TiRe contact on AlN(000-1) by r²SCAN with HSE06 band edges (remark: this method failed its lab check) → electron barrier 2.32 eV, hole barrier 3.29 eV
Gd3Si5 on Si(001), with segregated Ge by r²SCAN with HSE06 band edges (remark: this method failed its lab check; 4f levels left out) → electron barrier 0.31 eV, hole barrier 0.81 eV
NiSi2 contact on Si(001), with Cl segregated at the interface by r²SCAN with HSE06 band edges (remark: this method failed its lab check) → electron barrier 0.44 eV, hole barrier 0.68 eV
YOF(0001) (R-3m) covered by HfH2(101) (I4/mmm) by r²SCAN+rVV10 with HSE06 band edges (remark: this method failed a lab check: a barrier's change between two metals on one substrate) → electron barrier 1.90 eV, hole barrier 4.76 eV
VNi2Ga on AlGaN2(0001) by r²SCAN with HSE06 band edges (remark: this method failed its lab check) → electron barrier 1.51 eV, hole barrier 2.67 eV
Ca3Au contact on SiGe(001) by r²SCAN with HSE06 band edges (remark: this method failed its lab check) → electron barrier 0.24 eV, hole barrier 0.80 eV
IrGe contact on ZnO(000-1) by r²SCAN with HSE06 band edges (remark: this method failed its lab check) → electron barrier -0.21 eV, hole barrier 2.71 eV
RbH(100) (Fm-3m) covered by CuAl2(110) (I4/mcm) by r²SCAN+rVV10 with HSE06 band edges (remark: this method failed a lab check: a barrier's change between two metals on one substrate) → electron barrier 0.70 eV, hole barrier 3.20 eV